{"compound": "an extra Ti atom in amorphous Ni55W45", "system": "relaxed from the largest voids, mean over sites", "method": "PBEsol on r2SCAN geometries", "remark": "the same calculation in r2SCAN missed its lab check; a learned potential made the glass; single hops understate the barrier to diffusion", "lowest hopping barrier (single jump) [eV]": 2.64}
{"compound": "tantalum nitride Ta2N", "space_group": "P-31m", "system": "V_Ta–He complex", "method": "RPBE on rescaled r2SCAN geometries", "remark": "not checked against measurements", "log10 of the vacancy concentration per host atom required to trap 50% of the He at 100 °C": -50.3, "log10 of the vacancy concentration per host atom required to trap 50% of the He at 400 °C": -27.9, "log10 of the vacancy concentration per host atom required to trap 50% of the He at 800 °C": -17.4}
{"compound": "amorphous oxide with a metal composition of In:Ga:Zn = 1:2:1", "system": "O atom (bonded to 2 Ga and 1 Zn; 1.76 Å from the defect) at interstitial H (charge +1; as a hydroxyl; nearest metals Ga at 2.4 Å, Ga at 2.8 Å, Ga at 2.8 Å, Zn at 2.8 Å and Ga at 2.9 Å)", "method": "DFT-r2SCAN", "remark": "such values missed their lab check; a learned potential made the glass; includes a lasting rearrangement of the glass; the sign means little, as η is near 1", "¹⁷O quadrupolar coupling constant C_Q [MHz]": 3.72, "EFG asymmetry parameter η": 0.98}
{"compound": "Langmuir–Hinshelwood step MoBr4* + H* → MoBr3* + HBr* on the Si-terminated (10-11) plane of hexagonal-phase MoSi2", "method": "RPBE//rev-vdW-DF2", "remark": "this method puts whole depositions too far uphill; the surface itself rearranges", "ΔE_rxn (species adsorbed separately) [eV]": 0.73}
{"compound": "clean Ta(110) surface", "system": "surface Ta atom (bonded to 10 Ta, and to Si of the adsorbate; 0.1 Å above the adsorbate-free surface's top heavy atom) beside reacted SiCl4 (split into ClSi (on Ta) and 3 × Cl (on Ta)), coverage 0.81 per nm²", "method": "PBEsol ΔSCF on r2SCAN+rVV10 geometries", "remark": "its lab check passed, but had no case like this; other products may be lower", "Ta 4f7/2 BE (vs. EF, one-point calibration to experiment) [eV]": 22.05, "Ta 4f7/2 core-level shift with respect to the substrate line [eV]": 0.49}
{"compound": "zinc oxide ZnO", "system": "O vacancy complexed with Cu substituting for Zn, charge 0, spin 1/2, about Cs symmetry, nucleus: Cu with 3 O at 1.91 to 1.95 Å, part of the defect and with the most spin", "method": "DFT-HSE06", "remark": "transition-metal guests' couplings missed their lab check; this charge is never the stable one; much of the isotropic part may be the PAW potential's error; the orbital term is left out, and may be large", "⁶³Cu HFC principal component of least magnitude [MHz]": -130, "intermediate-magnitude principal value of the ⁶³Cu hyperfine tensor [MHz]": 203, "largest-magnitude principal ⁶³Cu HFCC [MHz]": -771, "⁶³Cu Fermi contact term due to core polarisation [MHz]": -235}
{"compound": "amorphous oxide with a metal composition of In:Ga:Zn = 2:1:2", "system": "O atom (bonded to 3 In; 3.94 Å from the defect) at interstitial H (charge +1; as a hydroxyl; nearest metals Zn at 2.5 Å, In at 2.7 Å, Zn at 2.7 Å, In at 2.8 Å and In at 3.5 Å)", "method": "DFT-r2SCAN", "remark": "not checked against measurements; a learned potential made the glass; includes a lasting rearrangement of the glass; without the cell's charged background, about 0.2 eV higher per unit of positive charge; with the core hole its sign may differ", "initial-state contribution to the O 1s binding energy shift from the average over O atoms in the defect-free film [eV]": -0.52, "initial-state oxygen 1s core-electron binding energy minus that of the same atom without the defect [eV]": 0.06}
{"compound": "ferroelectric o-phase (Pca21) ZrO2 (001) layer between two grounded Ti-terminated TiN (111) contacts", "system": "8 cation planes thick, rock-salt TiN strained to fit the film, abrupt single-domain model, polarization counted from cubic fluorite, with 1/2 N added for each outermost cation at its top interface, polarized toward the top interface", "method": "TASK on r2SCAN+rVV10 geometries", "remark": "not checked against measurements; a band edge is near the Fermi level in r2SCAN+rVV10, so carriers may spill into the film in the reference capacitor; electrons in the film probably pin an interface's barrier in the reference capacitor", "top-interface n-type SBH change from its stoichiometric value [eV]": 0.47}
{"compound": "indium gallium oxide (amorphous, 3 In per 1 Ga)", "system": "O atom (bonded to 3 In; 2.64 Å from the defect) at interstitial H (charge +1; as a hydroxyl; nearest metals Ga at 2.5 Å, In at 2.6 Å, In at 2.9 Å, In at 3.0 Å and In at 3.1 Å)", "method": "DFT-r2SCAN", "remark": "such values missed their lab check; a learned potential made the glass", "¹⁷O quadrupolar coupling constant C_Q [MHz]": 6.44, "EFG asymmetry parameter η": 0.36}
{"compound": "second transition state in the aqueous cleavage of the Ga-O bond of Ga(OH)2(H2O)-OIn(OH)2(H2O) (a cluster model of an oxide of In, Ga, Zn or Sn, such as IGZO or ITO) by F⁻", "system": "3 further explicit waters, etchant at 1 mol/L, a path on which the metal first binds the new group; at this point: Ga-O breaks", "method": "ωB97M-V/SMD//B3LYP-D4", "WBI(Ga–O_leaving)": 0.07}
{"compound": "monoclinic Ga2O3", "system": "interstitial O complexed with Zr substituting for Ga, in its lowest form at each charge", "method": "DFT-HSE06", "remark": "the pair may not be bound; the supercell may bias an open shell's anisotropy; not checked against measurements", "(+2/+1) charge transition level above the VBM at -1.5% hydrostatic volume change [eV]": 0.862, "(+2/+1) charge transition level above the VBM at +1.5% hydrostatic volume change [eV]": 0.891, "defect level E(+2/+1) − Ev, (001) biaxial strain of -2% [eV]": 0.795, "defect level E(+2/+1) − Ev, (001) biaxial strain of +2% [eV]": 0.858, "thermodynamic transition level ε(+2/+1) relative to the valence band maximum, uniaxial stress along [100] giving -1% strain [eV]": 0.882, "thermodynamic transition level ε(+2/+1) relative to the valence band maximum, uniaxial stress along [100] giving +1% strain [eV]": 0.868}
{"compound": "gaseous RuH(PF3)4", "system": "name: hydridotetrakis(trifluorophosphine)ruthenium", "method": "G0W0@ωB97X-D3(BJ)//ωB97X-D3(BJ)", "remark": "not checked against measurements", "negative of the energy of occupied level 1 relative to vacuum, counted from the highest, degenerate levels grouped [eV]": 8.0, "negative of the energy of occupied level 2 relative to vacuum, counted from the highest, degenerate levels grouped [eV]": 10.4, "negative of the energy of occupied level 3 relative to vacuum, counted from the highest, degenerate levels grouped [eV]": 10.6, "negative of the energy of occupied level 4 relative to vacuum, counted from the highest, degenerate levels grouped [eV]": 10.6, "negative of the energy of occupied level 5 relative to vacuum, counted from the highest, degenerate levels grouped [eV]": 10.9, "negative of the energy of occupied level 6 relative to vacuum, counted from the highest, degenerate levels grouped [eV]": 11.2}
{"compound": "the reaction WCl6* + AlH3* → WCl5* + AlH3Cl* on W(110)", "method": "optB88-vdW//rev-vdW-DF2", "remark": "the same calculation in rev-vdW-DF2 missed its lab check; close to its periodic image, so may depend on the cell's size; the path may rise further; only an estimate, as no saddle converged; further bonds break past the saddle", "ΔE‡ from the separately adsorbed reactants [eV]": 0.52}
{"compound": "interstitial hydrogen in amorphous indium silicon oxide (In:Si = 5:1)", "system": "charge -1, as a hydroxyl whose O is bonded to In at 2.15 Å, In at 2.29 Å, In at 2.52 Å, with the next O 2.35 Å from H", "method": "DFT-r2SCAN", "remark": "a learned potential made the glass; this method's wavenumbers just missed their lab check", "harmonic O–H stretch wavenumber [cm⁻¹]": 3616, "R_O-H [angstrom]": 0.973, "net atomic charge of H from Bader analysis [e]": 0.57}
{"compound": "*CHCF → *CCF + *H over Ir(100)", "method": "harmonic transition-state theory on rev-vdW-DF2", "remark": "this method missed its lab check on barriers", "200 °C forward rate constant, log10(k/s⁻¹)": 2.2, "300 °C forward rate constant, log10(k/s⁻¹)": 4.2, "400 °C forward rate constant, log10(k/s⁻¹)": 5.6, "300 °C reverse rate constant per site at unit coverages, log10(k/s⁻¹)": 6.9, "base-10 logarithm of the reactive sticking coefficient at 300 °C": 0.0}
{"compound": "Cl_O in amorphous In-Ga-Zn-O (In:Ga:Zn = 1:3:2)", "system": "at an O site originally bonded to Ga at 1.82 Å, Zn at 1.99 Å, Zn at 2.00 Å, Zn at 2.02 Å", "method": "DD-PBE0", "remark": "a learned potential made the glass; not checked against measurements; one site in one model", "O-vacancy filling reaction energy vs. ½Cl2 (q_empty = 0, q_filled = +1, EF at CBM, favorable below zero) [eV]": -0.84}
{"compound": "α-cristobalite SiO2(101) with 4.9 single silanols per nm²", "system": "band of the Si-O stretch of OH bonded to Si (one mode per cell) at the reacting site after the step O-H* + InMe3 → O-InMe2* + CH4, 1.6 nm² cell", "method": "rev-vdW-DF2", "remark": "the product may have lower forms", "avg. bond length (stretching bonds) [angstrom]": 1.642}
{"compound": "4H-SiC", "space_group": "P63mc", "system": "B on C's site next to Mg on Si's site, 4H polytype, charge -1, on the C site with 4 Si at 1.89 Å and the Si site with 4 C at 1.89 to 1.90 Å, atom: B with 3 Si at 1.91 to 1.92 Å and 1 Mg at 2.31 Å, part of the defect", "method": "DFT-r2SCAN", "QTAIM atomic charge of B in the ground state [e]": -2.04}
{"compound": "amorphous oxide with a metal composition of In:Ga:Zn = 1:1:4", "system": "Zn atom (bonded to 4 O; 2.36 Å from the defect) at an O vacancy holding one H (charge -1; as H on metal; the missing O was bonded to 1 In and 2 Zn; nearest metals Zn at 1.6 Å, Zn at 1.8 Å, In at 1.8 Å, In at 2.8 Å and Zn at 2.8 Å)", "method": "LAK on r2SCAN geometries", "remark": "such values missed their lab check; a learned potential made the glass; metals trap two of the electrons, and in HSE06 such forms are almost never as stable as charge +1", "C_Q (e²qQ/h) of ⁶⁷Zn [MHz]": -31.5}
{"compound": "GaP (001) (clean, 2x4 mixed-dimer reconstruction)", "system": "neutral As atom on P's site, 2.36 nm² cell", "method": "HSE06-D3(BJ)//r2SCAN+rVV10", "remark": "r2SCAN+rVV10 missed its lab check", "E_seg (layer 7 → layer 1), negative if favorable [eV]": -0.30, "segregation energy from the seventh atomic layer to the third atomic layer (negative if favourable) [eV]": -0.14, "E_seg(L7→L5), negative for favourable segregation [eV]": -0.06}
{"compound": "wet-etch step in which aqueous HF2⁻ breaks the Si-O bond of the SiO2 cluster model Si(OH)2F-OSiH3", "system": "2 further explicit waters, etchant at 1 mol/L, associative path", "method": "r2SCAN-D4/SMD//B3LYP-D4", "remark": "this method missed its lab check; the change with temperature is unreliable; rough, as its top isn't a saddle", "log₁₀(k_TST/s⁻¹) per bond (80 °C, [etchant] = 1 M)": 8.0}
{"compound": "GaAs(110) + 11.8 Br/nm² (adsorbed on the bare surface)", "system": "reaction 1/2 Br2(g) → Br(surface), 1.35 nm² cell", "method": "r2SCAN+rVV10", "remark": "this method missed its lab check on metals; a rebuilt layer, which a real surface needn't reach", "mean ΔE_rxn from zero up to this coverage [eV]": -1.39, "average reaction energy from 8.9 per nm² to this coverage [eV]": -1.01}
{"compound": "oxygen interstitial close to the amorphous Al2O3/amorphous In3GaZn2O8 interface", "system": "2.5 Å into the amorphous In3GaZn2O8 from interface 2, bonded to 1 Ga + 2 In + 1 Zn at charge +1, bonded to 3 In + 1 Zn at charge -2", "method": "DFT-HSE06", "remark": "one site in one model; the glass itself may hold the carrier; the defect moves or rebonds away from this site; this method missed its lab check; includes rebonding", "energy of the vertical +1 → 0 charge transition level measured from the valence band edge of amorphous In3GaZn2O8 [eV]": 2.72, "E_rel (q: +1 → 0, after the vertical transition) [eV]": 1.88, "ΔQ (+1/0) [amu^½ Å]": 6.7}
{"compound": "CH3CH2OH adsorbed on Mo(110) precovered with 2.9 (CH3)3CN per nm²", "system": "1.75 nm² cell", "method": "rev-vdW-DF2", "remark": "this method missed its lab check on clean surfaces; the clean surface's cell may differ in width", "change in adsorption energy relative to the clean surface (positive = weaker binding) [eV]": 0.30}
{"compound": "outward migration of fluorine at the Rh(211) stepped surface", "system": "1.4 F atoms/nm², from its most stable site up to 2.15 Å deep to that on the surface", "method": "BEEF-vdW + harmonic transition-state theory on rescaled rev-vdW-DF2 geometries and vibrations", "remark": "not checked against measurements; a host atom moved far off its site; the saddle leads to a state with a displaced host atom; almost no barrier, so only a formal rate", "log10 k (k in s⁻¹) at 200 °C": 12.8, "log10 k (k in s⁻¹) at 300 °C": 12.7, "log10 k (k in s⁻¹) at 400 °C": 12.7}
{"compound": "α-Al2O3", "space_group": "R-3c", "system": "interstitial Ta atom, net spin 2 μB at charge -1 and 1 μB at charge -2, in a metastable form at charge -1", "method": "DFT-r2SCAN", "remark": "one charge is never the lowest (negative U)", "ΔQ (-1/-2) [amu^½ Å]": 1.89, "largest atomic displacement between the -1 and -2 charge states [angstrom]": 0.15}
{"compound": "iridium silicide IrSi", "space_group": "Pnma", "system": "Be substituting for Ir, rich limits set by the pure elements or spontaneous vacancies, ignoring other compounds", "method": "DFT-r2SCAN", "remark": "not checked against measurements", "heat of solution of bulk beryllium at the Ir-rich limit [eV]": 1.09, "heat of solution of bulk beryllium at the Si-rich limit [eV]": -0.37}
{"compound": "extra iridium atom in phosphosilicate glass with a 1:8 P-to-Si ratio", "system": "charge +3, Fermi level at mid-gap, mean over cells' lowest sites", "method": "DD-PBE0 on r2SCAN geometries", "remark": "not checked against measurements; the glass is a bond-switching model", "solution energy with a gas-phase Ir atom as reference [eV]": 2.38}
{"compound": "cubic Y2O3", "system": "Hf substituting for Y complexed with Ge substituting for Y, charge -1, spin 1/2, on the Y site with 6 O at a mean 2.28 Å and the Y site with 6 O at a mean 2.28 Å, about C1 symmetry, nucleus: Y with 6 O at 2.20 to 2.35 Å, 3.42 Å from the atom with the most spin", "method": "DD-PBE0 on HSE06 geometries", "remark": "the isotropic part lacks core polarization", "⁸⁹Y Fermi contact coupling a_iso [MHz]": -9.44, "Y-89 axial HFCC b (A∥ = a_iso + 2b) [MHz]": -1.65}
{"compound": "amorphous oxide with a metal composition of In:Ga:Zn = 3:1:1", "system": "O atom (bonded to 2 In and 2 Zn at 1.98 to 2.13 Å), defect-free, quenched sample 5", "method": "HSE06 on r2SCAN geometries", "remark": "such values missed their lab check; a learned potential made the glass", "¹⁷O quadrupolar coupling constant C_Q [MHz]": -2.00}
{"compound": "Al2Sc", "space_group": "Fd-3m", "system": "interstitial C next to a vacancy of Sc, in a hole beside the vacant site", "method": "RPBE", "remark": "not checked against measurements", "formation energy relative to that of another arrangement of the same pair [eV]": -0.01, "relative formation energy of C (most stable site = 0) under extreme Al-rich conditions, at which a native defect forms at no energy cost [eV]": 0.92, "relative formation energy of C (most stable site = 0) under extreme Sc-rich conditions, at which a native defect forms at no energy cost [eV]": 2.77, "formation energy relative to the most stable C site, at the midpoint of the chemical potential range [eV]": 1.84}
{"compound": "Si nitride Si-N bond cleavage by OH⁻ (Si(NH2)3-NH2 cluster, aqueous phase)", "system": "1 further explicit water, etchant at 1 mol/L, associative path", "method": "DLPNO-CCSD(T)/CBS//B3LYP-D4 plus ωB97M-V/SMD solvation", "remark": "this method missed its lab check; in ωB97M-V/SMD it lies below a neighboring minimum, so is no barrier from that side; with so few waters the separated reactants lie too high, so the etchant seems too reactive", "Gibbs free energy of the second transition state (H transfer) relative to the separated reactants at 25 °C [kJ/mol]": 31.6}